First-principles data

Crystal; Case; Method; ∠O–W–O [deg]
gaseous WO2(NH2)2⁺; doublet, cation of: diamidodioxotungsten; ωB97X-D3(BJ); 113